Relaxed structures from a DFT study of interstitial B at the C core of the Frank partial of vacancy type in SiC (P63mc)

They can include metastable forms and reference structures, such as a clean host or a free molecule. Learned potentials proposed many of the starting structures, and made any amorphous part.

The defect in the dipole's cell (BC360Si360, charge +1), relaxed in r2SCAN:
721
Lattice="15.9459 -19.0004 0.0069 16.0182 19.0004 0.1043 0 0 12.3107" pbc="T T T"
C 14.208 -6.494 0.033
C 5.376 4.88 0.032
Si 21.263 -10.874 0.053
C 21.256 -8.99 0.056
Si 19.477 -8.429 0.05
C 19.488 -6.543 0.066
Si 15.993 -5.932 0.055
Si 21.242 -5.862 0.071
C 16.045 -4.062 0.084
C 21.26 -3.997 0.088
Si 12.586 -3.357 0.066
Si 17.808 -3.438 0.096
C 17.889 -1.565 0.134
C 12.754 -1.532 0.14
Si 16.152 -0.938 0.135
Si 21.365 -0.912 0.142
C 8.974 2.856 0.115
C 14.291 3.404 0.138
C 19.49 3.422 0.143
Si 10.742 3.748 0.133
Si 21.246 3.99 0.138
Si 16.032 4.055 0.134
C 10.684 5.599 0.106
Si 7.111 5.751 0.071
C 16.008 5.928 0.112
C 21.272 5.851 0.101
Si 12.458 6.373 0.107
Si 17.769 6.571 0.107
C 7.126 7.655 0.067
C 12.468 8.25 0.09
C 17.768 8.465 0.086
Si 10.66 8.68 0.082
Si 15.992 9.079 0.086
C 10.665 10.561 0.065
Si 11.065 -0.9 0.159
C 11.096 0.898 0.217
C 16.133 0.927 0.166
Si 9.314 1.048 0.189
Si 14.399 1.545 0.169
Si 19.541 1.552 0.205
C 21.277 0.917 0.292
B 7.546 -0.454 0.802
C 25.258 0.462 1.347
Si 8.002 -5.29 1.44
C 8.05 -3.411 1.357
C 16.769 -16.746 1.502
C 18.607 -14.186 1.548
C 13.227 -14.037 1.512
Si 15.024 -13.484 1.53
C 9.73 -11.103 1.515
Si 13.285 -10.826 1.538
C 13.272 -8.935 1.548
C 7.95 -8.396 1.492
Si 11.522 -8.16 1.528
C 11.536 -6.279 1.536
C 6.178 -5.683 1.48
C 2.641 -2.888 1.466
Si 4.474 -2.288 1.462
Si 24.233 -1.103 1.537
C 4.431 -0.325 1.517
Si 0.764 0.331 1.46
Si 27.18 0.532 1.487
Si 2.643 2.896 1.516
Si 20.389 -13.487 1.569
C 15.041 -11.568 1.55
C 20.396 -11.569 1.583
Si 18.602 -10.984 1.572
C 18.6 -9.089 1.584
C 23.927 -8.745 1.602
Si 16.833 -8.454 1.575
Si 22.121 -8.3 1.598
C 16.852 -6.566 1.593
C 22.123 -6.434 1.608
Si 18.618 -5.934 1.606
Si 13.355 -5.844 1.573
Si 23.871 -5.709 1.6
C 18.657 -4.063 1.63
C 13.419 -3.995 1.61
C 23.85 -3.889 1.596
Si 15.203 -3.424 1.628
Si 20.406 -3.403 1.635
Si 9.868 -3.069 1.552
Si 25.502 -2.976 1.592
C 29.111 -2.934 1.573
C 30.88 -0.304 1.557
C 6.301 2.411 1.607
C 27.359 2.521 1.571
Si 29.178 3.028 1.591
Si 23.873 3.8 1.576
C 8.021 5.222 1.623
C 23.929 5.646 1.587
C 13.368 5.836 1.65
C 18.638 5.932 1.649
Si 25.75 6 1.603
Si 9.774 6.099 1.64
Si 15.124 6.535 1.647
Si 20.413 6.508 1.638
C 9.796 7.979 1.624
Si 7.982 8.379 1.607
C 15.123 8.421 1.628
C 20.417 8.391 1.617
Si 23.994 8.715 1.604
Si 13.329 8.94 1.625
Si 18.656 9.078 1.621
C 13.321 10.839 1.606
C 18.645 10.979 1.606
Si 11.513 11.297 1.601
Si 22.205 11.404 1.601
Si 16.861 11.635 1.604
C 11.499 13.212 1.59
C 16.849 13.561 1.589
Si 13.219 14.087 1.584
Si 18.646 14.181 1.585
Si 14.968 16.756 1.566
C 15.302 -1.559 1.674
C 20.501 -1.543 1.674
C 10.043 -1.232 1.702
Si 13.581 -0.926 1.688
Si 18.743 -0.937 1.678
C 13.578 0.917 1.717
C 18.7 0.928 1.734
Si 16.964 1.561 1.707
Si 8.029 3.326 1.65
C 11.673 3.31 1.682
C 16.894 3.437 1.677
C 22.088 3.361 1.682
Si 13.41 3.986 1.674
Si 18.64 4.056 1.677
C 8.862 -0.18 1.82
Si 11.843 1.497 1.752
Si 22.167 1.516 1.87
Si 6.046 0.538 2.065
C 7.444 -0.847 2.183
Si 24.476 1.275 2.831
Si 7.219 -2.64 2.857
C 14.029 -16.69 3.023
Si 15.856 -16.091 3.043
Si 8.856 -7.871 3.034
C 8.851 -5.978 3.007
Si 5.319 -4.958 3.016
C 5.362 -2.989 2.991
C 1.647 -0.318 3.011
C 28.052 -0.27 3.05
Si 3.439 0.321 3.039
C 15.905 -14.167 3.068
Si 17.7 -13.542 3.089
Si 12.377 -13.299 3.053
C 17.715 -11.626 3.107
C 12.383 -11.387 3.072
Si 15.939 -10.965 3.095
Si 21.259 -10.87 3.132
Si 10.638 -10.577 3.058
C 15.939 -9.072 3.107
C 21.254 -8.987 3.134
C 10.607 -8.688 3.062
Si 14.184 -8.37 3.094
Si 19.475 -8.427 3.128
Si 24.801 -8.039 3.142
C 14.207 -6.494 3.112
C 19.487 -6.542 3.143
C 24.804 -6.169 3.138
Si 15.992 -5.931 3.134
Si 21.242 -5.862 3.149
Si 10.68 -5.596 3.074
Si 26.525 -5.269 3.135
C 10.733 -3.731 3.108
Si 12.573 -3.353 3.15
Si 22.998 -3.315 3.133
C 26.496 -3.34 3.129
Si 28.157 -2.335 3.106
C 23.162 -1.419 3.107
Si 29.944 0.357 3.092
C 3.548 2.267 3.067
Si 5.338 3.041 3.128
C 24.693 3.093 3.094
Si 26.538 3.324 3.118
C 5.348 4.948 3.122
C 26.597 5.245 3.14
Si 23.072 6.327 3.137
C 7.124 7.665 3.146
C 23.076 8.201 3.142
C 10.665 10.561 3.142
C 21.306 10.844 3.142
C 15.976 10.982 3.146
Si 14.176 11.551 3.142
Si 19.541 11.586 3.142
C 14.149 13.492 3.126
C 19.534 13.512 3.127
Si 15.928 14.187 3.124
C 15.897 16.117 3.109
Si 17.713 16.753 3.109
C 16.045 -4.062 3.164
C 21.261 -3.997 3.166
Si 17.808 -3.437 3.174
C 17.887 -1.565 3.212
C 12.716 -1.526 3.224
Si 16.15 -0.937 3.216
Si 21.367 -0.912 3.219
C 16.13 0.928 3.245
Si 14.396 1.545 3.249
C 8.96 2.848 3.194
C 14.292 3.405 3.216
C 19.491 3.422 3.22
Si 10.725 3.739 3.212
Si 21.246 3.991 3.216
Si 16.032 4.055 3.212
C 10.68 5.597 3.184
Si 7.107 5.768 3.155
C 16.008 5.928 3.189
C 21.273 5.851 3.179
Si 12.455 6.371 3.185
Si 17.769 6.571 3.185
C 12.467 8.249 3.167
C 17.768 8.465 3.164
Si 10.66 8.681 3.161
Si 21.321 8.952 3.153
Si 15.991 9.078 3.164
Si 11.011 -0.9 3.261
C 11.018 0.892 3.289
Si 9.2 0.998 3.349
Si 19.543 1.552 3.283
C 21.278 0.917 3.369
C 8.016 -3.352 4.449
Si 6.048 0.471 4.445
C 25.257 0.462 4.425
Si 7.985 -5.256 4.526
C 2.618 -2.897 4.54
Si 4.437 -2.287 4.537
C 16.755 -16.744 4.586
C 18.599 -14.178 4.633
C 13.227 -14.038 4.59
Si 15.023 -13.484 4.609
C 15.04 -11.568 4.629
C 9.729 -11.103 4.593
Si 13.285 -10.825 4.616
C 13.271 -8.935 4.627
C 7.947 -8.395 4.573
Si 11.521 -8.158 4.607
C 11.534 -6.277 4.616
C 6.173 -5.679 4.557
Si 9.835 -3.036 4.642
Si 24.234 -1.104 4.615
C 4.33 -0.337 4.572
C 30.863 -0.305 4.643
Si 0.734 0.331 4.556
Si 27.179 0.531 4.566
C 27.359 2.52 4.65
Si 2.624 2.904 4.607
Si 14.961 16.754 4.647
Si 20.377 -13.466 4.668
C 20.391 -11.556 4.672
Si 18.599 -10.978 4.654
C 18.598 -9.085 4.662
C 23.927 -8.744 4.681
Si 16.832 -8.452 4.653
Si 22.121 -8.299 4.677
C 16.853 -6.566 4.67
C 22.123 -6.433 4.686
Si 18.618 -5.934 4.684
Si 13.354 -5.841 4.651
Si 23.871 -5.709 4.678
C 18.658 -4.062 4.708
C 13.415 -3.992 4.687
C 23.85 -3.889 4.674
Si 15.199 -3.422 4.705
Si 20.407 -3.403 4.712
Si 25.503 -2.977 4.67
C 29.107 -2.936 4.651
C 15.291 -1.557 4.749
C 6.265 2.426 4.664
Si 29.177 3.027 4.67
Si 8.011 3.324 4.722
Si 23.873 3.799 4.653
Si 13.406 3.983 4.749
C 8.017 5.225 4.7
C 23.929 5.645 4.665
C 13.366 5.834 4.727
C 18.638 5.932 4.727
Si 25.75 6 4.681
Si 9.771 6.098 4.718
Si 15.123 6.534 4.725
Si 20.413 6.508 4.716
C 9.795 7.98 4.701
Si 7.981 8.381 4.687
C 15.122 8.42 4.706
C 20.416 8.391 4.696
Si 23.993 8.716 4.683
Si 13.329 8.939 4.703
Si 18.655 9.078 4.699
C 13.32 10.838 4.684
C 18.644 10.979 4.684
Si 11.512 11.297 4.679
Si 22.205 11.408 4.679
Si 16.859 11.633 4.682
C 11.498 13.212 4.668
C 16.842 13.556 4.666
Si 13.217 14.086 4.662
Si 18.637 14.176 4.663
C 20.502 -1.543 4.751
C 9.953 -1.199 4.811
Si 13.566 -0.924 4.763
Si 18.745 -0.936 4.755
C 13.558 0.919 4.786
C 18.701 0.928 4.81
Si 11.811 1.49 4.819
Si 16.965 1.562 4.783
C 11.669 3.306 4.752
C 16.895 3.438 4.753
C 22.089 3.361 4.76
Si 18.641 4.056 4.755
Si 22.168 1.516 4.948
C 8.736 -0.08 4.954
C 7.264 -0.549 5.446
Si 7.172 -2.493 5.908
Si 24.476 1.275 5.91
C 14.026 -16.691 6.105
Si 15.852 -16.09 6.127
C 15.902 -14.166 6.149
Si 12.376 -13.299 6.131
C 12.382 -11.386 6.15
Si 10.636 -10.575 6.135
C 10.604 -8.685 6.139
Si 8.853 -7.862 6.11
C 8.845 -5.962 6.081
Si 10.675 -5.585 6.149
Si 5.318 -4.945 6.089
C 5.346 -2.988 6.056
C 1.655 -0.317 6.095
C 28.049 -0.271 6.132
Si 3.464 0.325 6.103
C 3.544 2.264 6.143
Si 17.696 -13.54 6.172
C 17.713 -11.625 6.188
Si 15.938 -10.965 6.174
Si 21.26 -10.868 6.216
C 15.939 -9.072 6.185
C 21.255 -8.986 6.214
Si 14.184 -8.37 6.172
Si 19.475 -8.426 6.207
Si 24.801 -8.039 6.221
C 14.209 -6.494 6.188
C 19.488 -6.542 6.221
C 24.804 -6.169 6.216
Si 15.993 -5.931 6.21
Si 21.243 -5.862 6.227
Si 26.524 -5.269 6.214
C 16.046 -4.062 6.238
C 21.262 -3.997 6.244
C 10.725 -3.719 6.181
Si 12.566 -3.347 6.225
Si 22.998 -3.315 6.211
C 26.496 -3.34 6.208
Si 28.156 -2.335 6.186
C 23.163 -1.419 6.185
Si 29.939 0.356 6.178
Si 5.346 2.994 6.188
C 24.693 3.093 6.172
Si 26.538 3.324 6.197
C 5.351 4.926 6.202
C 26.597 5.245 6.218
Si 7.105 5.762 6.233
Si 23.071 6.327 6.214
C 7.123 7.663 6.225
C 12.467 8.249 6.245
C 23.074 8.2 6.219
C 17.768 8.465 6.242
Si 10.66 8.681 6.238
Si 21.321 8.954 6.231
Si 15.991 9.077 6.241
C 10.665 10.561 6.221
C 21.306 10.847 6.22
C 15.976 10.981 6.224
Si 14.175 11.55 6.22
Si 19.541 11.588 6.219
C 14.148 13.492 6.204
C 19.533 13.513 6.203
Si 15.927 14.187 6.203
C 15.895 16.116 6.189
Si 17.71 16.755 6.189
Si 17.809 -3.437 6.25
C 17.888 -1.564 6.286
C 12.702 -1.519 6.297
Si 10.988 -0.887 6.331
Si 16.151 -0.937 6.287
Si 21.367 -0.912 6.297
C 16.129 0.929 6.315
Si 14.392 1.547 6.316
C 8.968 2.853 6.262
C 14.291 3.406 6.289
C 19.491 3.422 6.298
Si 10.725 3.737 6.283
Si 21.246 3.99 6.294
Si 16.031 4.056 6.288
C 10.682 5.596 6.259
C 16.008 5.929 6.266
C 21.273 5.851 6.257
Si 12.455 6.371 6.262
Si 17.769 6.571 6.262
C 11.023 0.903 6.376
C 21.279 0.917 6.447
Si 9.197 1 6.435
Si 19.543 1.552 6.36
Si 6.282 0.286 7.393
C 8.008 -3.308 7.509
C 25.256 0.463 7.504
C 7.946 -8.394 7.647
C 6.174 -5.671 7.631
Si 7.98 -5.226 7.593
C 2.627 -2.895 7.618
Si 4.453 -2.296 7.597
C 4.452 -0.34 7.571
Si 0.753 0.33 7.635
Si 27.178 0.531 7.646
C 16.76 -16.746 7.667
C 18.602 -14.184 7.712
C 13.226 -14.037 7.669
Si 15.022 -13.484 7.688
Si 20.385 -13.486 7.743
C 15.039 -11.567 7.707
C 9.729 -11.102 7.67
Si 18.601 -10.983 7.733
Si 13.284 -10.825 7.693
C 18.6 -9.088 7.74
C 13.271 -8.934 7.703
Si 16.833 -8.453 7.73
Si 11.522 -8.157 7.682
C 16.853 -6.566 7.747
C 11.535 -6.276 7.687
Si 13.355 -5.841 7.724
Si 9.834 -3.023 7.717
Si 25.502 -2.976 7.749
C 29.109 -2.935 7.73
Si 24.233 -1.104 7.693
C 30.872 -0.305 7.725
C 6.318 2.318 7.677
C 27.358 2.521 7.729
Si 2.633 2.897 7.681
Si 29.176 3.028 7.75
Si 23.873 3.799 7.731
C 23.929 5.645 7.742
C 11.499 13.212 7.746
C 16.845 13.558 7.744
Si 13.219 14.087 7.74
Si 18.641 14.177 7.74
Si 14.965 16.755 7.727
C 20.394 -11.567 7.752
C 23.927 -8.746 7.76
Si 22.122 -8.299 7.756
C 22.124 -6.433 7.764
Si 18.619 -5.934 7.762
Si 23.871 -5.709 7.756
C 18.658 -4.062 7.785
C 13.419 -3.992 7.757
C 23.85 -3.889 7.752
Si 15.202 -3.422 7.779
Si 20.407 -3.402 7.789
C 15.3 -1.558 7.819
C 20.501 -1.543 7.828
Si 13.577 -0.922 7.828
Si 18.744 -0.936 7.831
Si 8.028 3.308 7.782
C 11.676 3.312 7.826
C 16.894 3.438 7.83
C 22.088 3.36 7.838
Si 13.409 3.986 7.824
Si 18.64 4.056 7.832
C 8.021 5.216 7.776
C 13.369 5.836 7.804
C 18.638 5.932 7.804
Si 25.75 6 7.759
Si 9.774 6.095 7.793
Si 15.124 6.535 7.802
Si 20.413 6.508 7.793
C 9.796 7.977 7.779
Si 7.982 8.378 7.764
C 15.123 8.421 7.784
C 20.416 8.392 7.773
Si 23.993 8.717 7.758
Si 13.329 8.939 7.781
Si 18.655 9.078 7.777
C 13.321 10.839 7.762
C 18.644 10.979 7.762
Si 11.513 11.297 7.757
Si 22.207 11.413 7.755
Si 16.86 11.634 7.76
C 9.972 -1.193 7.9
C 13.575 0.92 7.857
C 18.7 0.928 7.886
Si 11.835 1.497 7.886
Si 16.964 1.562 7.857
Si 22.167 1.516 8.026
C 8.771 -0.082 8.072
C 7.297 -0.558 8.681
Si 7.197 -2.514 9.01
Si 24.474 1.276 8.988
C 8.851 -5.967 9.144
C 5.36 -2.994 9.134
Si 3.554 0.319 9.148
C 14.03 -16.69 9.183
Si 15.857 -16.091 9.204
C 15.904 -14.167 9.227
Si 17.7 -13.545 9.248
Si 12.376 -13.298 9.209
C 12.382 -11.386 9.227
Si 10.637 -10.576 9.212
C 10.606 -8.686 9.215
Si 14.185 -8.37 9.248
Si 8.855 -7.864 9.181
Si 10.681 -5.589 9.22
Si 5.323 -4.946 9.166
C 10.739 -3.726 9.247
C 1.713 -0.318 9.159
C 28.053 -0.27 9.21
C 3.573 2.248 9.209
Si 5.385 2.925 9.232
C 17.713 -11.629 9.265
Si 15.939 -10.966 9.251
Si 21.263 -10.874 9.291
C 15.94 -9.073 9.263
C 21.256 -8.99 9.291
Si 19.477 -8.429 9.284
Si 24.802 -8.04 9.298
C 14.209 -6.494 9.263
C 19.488 -6.543 9.299
C 24.805 -6.17 9.294
Si 15.994 -5.932 9.287
Si 21.243 -5.862 9.305
Si 26.525 -5.269 9.291
C 16.047 -4.062 9.314
C 21.261 -3.997 9.321
Si 12.579 -3.351 9.296
Si 17.809 -3.437 9.327
Si 22.998 -3.315 9.289
C 26.497 -3.34 9.286
Si 28.158 -2.334 9.264
C 23.161 -1.419 9.263
Si 29.947 0.357 9.256
C 8.985 2.85 9.338
C 24.692 3.093 9.25
Si 26.537 3.324 9.275
C 5.373 4.881 9.266
C 26.596 5.246 9.296
C 10.685 5.597 9.337
Si 7.112 5.75 9.306
C 16.008 5.929 9.344
C 21.272 5.851 9.334
Si 23.071 6.327 9.291
Si 12.457 6.372 9.339
Si 17.769 6.572 9.34
C 7.125 7.655 9.302
C 12.468 8.249 9.323
C 23.075 8.201 9.296
C 17.768 8.465 9.32
Si 10.66 8.68 9.315
Si 21.321 8.955 9.307
Si 15.992 9.078 9.319
C 10.665 10.56 9.298
C 21.307 10.848 9.296
C 15.977 10.983 9.302
Si 14.177 11.552 9.298
Si 19.542 11.589 9.297
C 14.151 13.494 9.282
C 19.537 13.513 9.281
Si 15.932 14.19 9.28
C 15.906 16.12 9.267
Si 17.729 16.755 9.265
C 17.89 -1.565 9.363
C 12.74 -1.526 9.366
Si 11.043 -0.887 9.39
Si 16.153 -0.938 9.362
Si 21.366 -0.912 9.375
C 11.073 0.905 9.445
C 16.134 0.928 9.393
Si 14.4 1.546 9.392
Si 19.541 1.552 9.438
C 14.292 3.405 9.368
C 19.489 3.422 9.376
Si 10.735 3.74 9.358
Si 21.245 3.99 9.371
Si 16.032 4.055 9.366
C 21.276 0.917 9.525
Si 9.261 1.007 9.493
Si 6.364 0.25 10.471
C 8.047 -3.366 10.575
C 25.256 0.463 10.581
C 16.776 -16.747 10.739
C 13.226 -14.037 10.746
C 9.729 -11.103 10.748
C 7.949 -8.395 10.722
C 6.181 -5.674 10.71
Si 7.998 -5.262 10.664
C 2.642 -2.893 10.698
Si 4.474 -2.301 10.675
C 4.52 -0.349 10.658
Si 0.786 0.33 10.703
Si 27.179 0.532 10.722
C 18.61 -14.193 10.784
Si 15.022 -13.484 10.764
Si 20.397 -13.507 10.809
C 15.039 -11.568 10.784
C 20.399 -11.581 10.822
Si 18.605 -10.988 10.807
Si 13.285 -10.825 10.77
C 18.602 -9.092 10.817
C 13.272 -8.935 10.78
C 23.928 -8.747 10.836
Si 16.834 -8.455 10.808
Si 22.123 -8.3 10.832
Si 11.523 -8.159 10.758
C 16.853 -6.567 10.825
C 22.124 -6.434 10.841
C 11.538 -6.279 10.762
Si 18.618 -5.934 10.839
Si 13.356 -5.843 10.802
Si 23.871 -5.709 10.833
C 13.422 -3.995 10.835
C 23.85 -3.889 10.829
Si 9.868 -3.04 10.782
Si 25.502 -2.976 10.826
C 29.113 -2.933 10.807
Si 24.233 -1.103 10.771
C 30.891 -0.303 10.797
C 6.35 2.286 10.766
C 27.358 2.521 10.806
Si 2.652 2.888 10.75
Si 29.177 3.029 10.826
Si 23.873 3.8 10.809
C 23.929 5.646 10.82
Si 25.75 6 10.836
Si 7.982 8.376 10.84
Si 23.993 8.716 10.835
C 13.322 10.84 10.84
C 18.646 10.98 10.839
Si 11.513 11.297 10.835
Si 22.208 11.41 10.832
Si 16.861 11.636 10.837
C 11.5 13.213 10.824
C 16.849 13.56 10.822
Si 13.221 14.088 10.818
Si 18.647 14.179 10.817
Si 14.973 16.758 10.803
C 18.657 -4.063 10.863
Si 15.205 -3.424 10.857
Si 20.406 -3.403 10.867
C 15.309 -1.56 10.899
C 20.5 -1.543 10.907
C 10.064 -1.211 10.949
Si 13.59 -0.927 10.907
Si 18.743 -0.937 10.91
C 13.59 0.917 10.94
Si 16.963 1.561 10.938
Si 8.033 3.306 10.853
C 11.677 3.312 10.91
C 16.893 3.437 10.909
C 22.088 3.36 10.915
Si 13.413 3.987 10.904
Si 18.64 4.056 10.91
C 8.025 5.212 10.853
C 13.369 5.837 10.882
C 18.638 5.932 10.882
Si 9.775 6.094 10.869
Si 15.125 6.535 10.88
Si 20.413 6.508 10.87
C 9.797 7.976 10.857
C 15.123 8.422 10.862
C 20.417 8.392 10.85
Si 13.33 8.94 10.858
Si 18.656 9.079 10.855
C 18.699 0.928 10.965
Si 11.86 1.499 10.962
C 8.905 -0.114 11.076
Si 22.166 1.516 11.103
C 7.517 -0.66 11.619
Si 7.236 -2.628 12.071
Si 24.474 1.275 12.065
C 8.858 -5.983 12.225
Si 5.328 -4.954 12.249
C 5.378 -2.982 12.22
C 1.731 -0.315 12.237
Si 3.585 0.325 12.241
C 14.032 -16.689 12.257
Si 15.861 -16.091 12.275
C 15.906 -14.168 12.3
Si 17.702 -13.546 12.32
Si 12.376 -13.299 12.286
C 17.714 -11.63 12.339
C 12.383 -11.387 12.305
Si 15.94 -10.966 12.327
Si 10.638 -10.578 12.29
C 15.94 -9.073 12.34
C 10.609 -8.689 12.293
Si 14.184 -8.371 12.326
Si 8.859 -7.874 12.259
Si 10.685 -5.599 12.298
C 10.747 -3.737 12.326
Si 28.159 -2.333 12.34
C 23.161 -1.419 12.341
C 28.055 -0.269 12.283
Si 29.95 0.358 12.325
C 3.585 2.249 12.289
Si 5.392 2.921 12.316
C 24.692 3.093 12.328
C 15.911 16.123 12.344
Si 17.736 16.759 12.341
Si 24.802 -8.039 12.375
C 24.805 -6.169 12.371
Si 26.525 -5.268 12.368
Si 22.998 -3.315 12.367
C 26.497 -3.339 12.362
Si 26.537 3.324 12.351
C 26.596 5.246 12.373
Si 23.071 6.327 12.369
C 23.076 8.201 12.374
Si 21.321 8.953 12.385
C 21.308 10.845 12.373
C 15.977 10.983 12.379
Si 14.177 11.552 12.375
Si 19.543 11.588 12.375
C 14.153 13.495 12.359
C 19.541 13.515 12.36
Si 15.934 14.191 12.358
